formula & system & functional & remark & electron affinity [eV] \\
\hline
WSSe & two-dimensional (2D) nanosheet, bilayer, one layer rotated by 180°, S at the hollow site & DFT-PBE & doubtful & 3.22 \\
BiSbSeTe$_{2}$ & two-dimensional (2D) nanosheet, two monolayers in the same orientation, tellurium above selenium & PBEsol+D3 & doubtful & 4.58 \\
tin disulfide & two-dimensional (2D) nanosheet, bilayer, one layer rotated by 180°, S directly above S & optB88-vdW & - & 5.58 \\
bismuth telluride & two-dimensional (2D) nanosheet, 2L, θ = 180°, Te aligned over a deeper Te atom & HSEsol & doubtful & 4.37 \\
tungsten disulfide & two-dimensional (2D) nanosheet, parallel bilayer, S-on-S stacking & DFT (LDA) & - & 4.15 \\
BiSnSbTe$_{4}$ & two-dimensional (2D) nanosheet, bilayer, one layer rotated by 180°, Te directly above Sb & HSE06@PBE & - & 4.15 \\
MoTe2 & sheet & DFT (LDA) & - & 3.88 \\
indium monotelluride & two-dimensional (2D) nanosheet & PBEsol+D3 & - & 3.77 \\
GeBiSbTe4 & 2D sheet, 2L, θ = 180°, Te aligned over a deeper Te atom & rev-vdW-DF2 & doubtful & 5.35 \\
Y$_{2}$Te$_{2}$Se & two-dimensional (2D) nanosheet, bilayer, one layer rotated by 180°, Te directly above Y & DFT-HSE06 & doubtful & 4.94 \\
ZrAsBr & sheet, two layers, turned 180°, As over Br & DFT (LDA) & doubtful & 3.88 \\
magnesium chloride & two-dimensional (2D) nanosheet & HSEsol & - & 1.86 \\
platinum diselenide & two-dimensional (2D) nanosheet, 2L, θ = 180°, Se aligned over a deeper Se atom & PBE+D3(BJ) & doubtful & 4.46 \\
zirconium disulfide & two-dimensional (2D) nanosheet, bilayer, one layer rotated by 180°, S directly above Zr & DFT-HSE06 & doubtful & 5.20 \\
ordered In$_{0.5}$Ga$_{0.5}$S & two-dimensional (2D) nanosheet, two monolayers in the same orientation, sulfur above indium & DFT-HSE06 & doubtful & 4.42 \\
GeSe & sheet, two layers, parallel, Ge over Ge & DFT-r2SCAN & doubtful & 4.41 \\